With r²SCAN+rVV10, we obtain for a surface F atom (bonded to 3 Hf; 3.6 Å below the adsorbate-free surface's top heavy atom; one of 2 alike) beside intact adsorbed NMe3 on fluorinated m-HfO<sub>2</sub>(-111) slab with 18.3 F atoms per nm² of surface (coverage 0.76 per nm²) (remark: the surface is metastable, as it has a lower form; a bond of the surface opens) a shortest F–Hf bond length of 2.13 Å and a d<sub>max</sub>(F–Hf) of 2.49 Å.